1. KNaCa3Sn2 (R3m): r²SCAN density 3.01 g/cm³, energy above competing phases 37 meV/atom, cohesive energy 2.62 eV/atom
2. ThPa2Hf2P5 (R3m): r²SCAN density 9.61 g/cm³, energy above competing phases 34 meV/atom, cohesive energy 6.31 eV/atom, states at Fermi level 0.78 per eV per atom
3. VBr4 (Cmmm), double counting: following, kelvin: 600: PBEsol+DMFT at 600 K magnetic ions' share of the states at the poorer edge of that gap 0.0 %
4. B2H6 (C2/m): r2SCAN+D4 calculated band gap 5.31 eV